First-principles data

[r2SCAN meta-GGA] NbW3Mo2 (P4/mmm), neutral W vacancy (next to 4 Mo and 4 W), 24-atom cell, from the pure elements: formation energy = 4.35 eV